Simulation summary

Compound & Method & Result \\
\hline
SnO(001) [P4/nmm] on PbTiO3(100) [Pm-3m] & r2SCAN+rVV10 with HSE06 band edges & valence band step from PbTiO3 to SnO 1.09 eV; conduction band step from PbTiO3 to SnO -1.37 eV \\
Cu3TaTe4(110) [P-43m] on NaBr(110) [Fm-3m], fit 2 & r2SCAN+rVV10 with HSE06 band edges & valence band step from NaBr to Cu3TaTe4 2.61 eV; conduction band step from NaBr to Cu3TaTe4 -1.10 eV \\
MgAl2Se4(0001) [R-3m] on CdTe(110) [F-43m] & r2SCAN+rVV10 with HSE06 band edges & valence band step from CdTe to MgAl2Se4 0.0360 eV; conduction band step from CdTe to MgAl2Se4 0.703 eV \\
CdSe(10-10) [P63mc] on Al2TiO5(011) [Cmcm] & r2SCAN+rVV10 with HSE06 band edges & valence band step from Al2TiO5 to CdSe 1.96 eV; conduction band step from Al2TiO5 to CdSe -1.30 eV \\